Calculations on Sb4SSe5 in C2/m with DFT (r2SCAN) yield an average nearest-neighbor distance at the 6-coordinate Sb site of 2.907 Å.

With DFT (r2SCAN), we obtain for InGaAl4Sb2As4 in C2/m an average nearest-neighbor distance at the 6-coordinate Sb site of 2.898 Å.

Calculations on BaLaNiSbO6 in Cm with DFT (PBEsol) yield an average nearest-neighbor distance at the 6-coordinate Sb site of 2.005 Å.

Calculations on Pb2CoSbO6 in Fm-3m with DFT (r2SCAN) yield an average nearest-neighbor distance at the 6-coordinate Sb site of 1.980 Å.

With DFT (r2SCAN), we obtain for Sb3Se2S2 in C2/m an average nearest-neighbor distance at the 6-coordinate Sb site of 2.901 Å.

Calculations on TaNb3As2Sb2 in Cm with DFT (r2SCAN) yield an average nearest-neighbor distance at the 6-coordinate Sb site of 2.804 Å.